When the AlAgSc2(110) surface (space group P4/mmm) is calculated with r2SCAN+rVV10, the surface energy is 1.5 J/m^2.
We ran r2SCAN meta-GGA on Ga3RhY4 (space group Pmm2) and found that its Wulff shape elongation is 1.03, its flatness of the minimum-surface-energy crystal shape is 1.22, its area-weighted mean surface energy from the Wulff construction is 1.089 J/m^2, its nanoparticle formation energy (size 5 nm) is -0.544 eV atom⁻¹ and its sphericity of the equilibrium crystal shape is 0.91.
When Al2GaInO6 (space group C2/c) is calculated with DD-r2SCANH with spin-orbit coupling, the computed band gap Eg is 5.1 eV.
We ran HSE06, as a correction to r2SCAN+rVV10 on the (01-12) surface of YCuTe2 (space group P3m1) (against: Si) (remark: a learned potential puts a cut that couldn't be used 0.10 J/m² lower) and found that its HSE06 ionization potential is 4.93 eV and its E_vac − EC (HSE06) is 3.80 eV.
When the (101) surface of Li2PbGeS4 (space group I-42m) is calculated with r2SCAN meta-GGA (remark: may be polar), the surface energy is 0.8 J/m^2.
We ran HSE06 hybrid DFT on NbLuCa2O6 (space group P21/c) and found that its computed band gap Eg is 5.0 eV.
When Pd6Ca3Sb5 (space group Pmmn) is calculated with r2SCAN meta-GGA, the density is 7.57 g/cm³, the decomposition energy ΔEd (compound minus competing phases) is -1 meV/atom, the E_coh is 3.93 eV atom⁻¹ and the electronic DOS g(EF) is 0.32 per eV per atom.
We ran r2SCAN meta-GGA on CuBi2O4 (space group P4/ncc) and found that its Wulff shape elongation is 1, its flatness of the minimum-surface-energy crystal shape is 1.374, its area-weighted mean surface energy from the Wulff construction is 0.60 J/m^2 and its nanoparticle formation energy (size 5 nm) is -1.087 eV atom⁻¹.
We ran GGA-PBEsol on Zn2Ni6B (space group Fm-3m) and found that its magnetic moment is 0.0 μ_B/atom.
When the (130) surface of Hf4GaC2 (space group Cmcm) is calculated with r2SCAN meta-GGA, the workfunction is 3.9 eV.
We ran HSE06 hybrid DFT on AlGaAg2Te4 (space group I-4) and found that its computed band gap Eg is 1.6 eV.
When LiGeSbSe3 (space group P3m1) is calculated with the study of doping limits (r2SCAN+rVV10, against HSE06's band edges), the n-type doping limit below the conduction band minimum is 0.96 eV and the E_pin(p-type) − E_VBM is 0.21 eV.
We ran r2SCAN+rVV10 on NpBaO3 (space group Pm-3m) and found that its magnetic moment is 0.0 μ_B/atom.
We ran the study of doping limits (r2SCAN, against HSE06's band edges) on GaLaGe2O7 (space group P21/c) and found that its n-type doping limit below the conduction band minimum is 0.92 eV and its E_pin(p-type) − E_VBM is 2.04 eV.
We ran r2SCAN meta-GGA on MnK3O4 (space group I-42m) and found that its magnetic moment is 0.0 μ_B/atom.
We ran r2SCAN meta-GGA on an isolated Bi impurity in ZrScN2 (space group P4/mmm) and found that its enthalpy of solution of Bi is 4.62 eV, its solution enthalpy ΔH_sol of Bi at the solid solubility limit is 4.62 eV and its misfit volume of Bi is 10.2 Å³.